DFT results

| formula | symmetry | case | functional | remark | result |
|---|---|---|---|---|---|
| TaSbO<sub>5</sub> | C2/m | neutral Ta<sub>Sb</sub>, 28-atom cell, from the pure elements | DFT (PBE) | doubtful | E<sub>f</sub> -5.77 eV |
| Ni<sub>2</sub>Pd | P-3m1 | (10-10) surface plane, 6.9 Å film | DFT (PBE) | - | work function Φ 4.84 eV |